Computed values

TiB (space group Pnma) by DFT (LDA) (remark: doubtful: it includes the strain energy of another functional's geometry) -> formation enthalpy -0.91 eV/atom; vs measured: formation enthalpy = -160.25 kJ/mol, or -0.83044 eV/atom (298 K)
Co2Ir2Rh (space group P4/m), 1 + 1 superlattice by DFT-PBEsol -> formation enthalpy 0.05 eV/atom
ordered Sr0.5Ca0.5MgCu2 (space group P4/mmm), 1 + 1 superlattice by DFT (LDA) (remark: doubtful: it includes the strain energy of another functional's geometry) -> formation enthalpy 0.10 eV/atom
Ta5VPdAu (space group Pmm2), 1 + 1 superlattice by rMS-RPBEl (remark: doubtful: it includes the strain energy of another functional's geometry) -> formation enthalpy -0.15 eV/atom
V2FeRu (space group Pmma), 2 + 2 superlattice by DFT-r2SCAN (remark: doubtful: it includes the strain energy of another functional's geometry) -> formation enthalpy -0.17 eV/atom
MgAuB4 (space group P6/mmm), 2 + 2 superlattice by DFT-PBEsol -> formation enthalpy 0.26 eV/atom
purple plague (AuAl2) (space group Fm-3m) by DFT-PBEsol -> formation enthalpy -0.46 eV/atom; vs measured: formation enthalpy = -30.2 kcal/mol (298 K)
AlSe (space group Fm-3m) by RPA@r²SCAN -> formation enthalpy -0.54 eV/atom